Calculated properties

Compound & System & Theory & Remark & Core-level C 1s binding-energy shift (relative to C bonded to N and 3 C in gaseous W(NtBu)2(NMe2)2) [eV] \\
\hline
(101)-oriented α-cristobalite SiO$_{2}$ with a single-silanol surface concentration of 4.9 × 10¹⁴ cm⁻² & C atom (in C8H19N2OW; bonded to N and 3 C; one of 2 alike) of the adsorbed product of the step O-W(NtBu)2(NMe2)* + H2O → O-W(NtBu)2(OH)* + HNMe2 (earlier: W(NtBu)2(NMe2)2 binds at O-H and loses NMe2 as HNMe2), surface coverage 0.61 nm⁻² & HSE06 ΔSCF on r2SCAN+rVV10 geometries & not checked against measurements; the product may have lower forms & 0.16 \\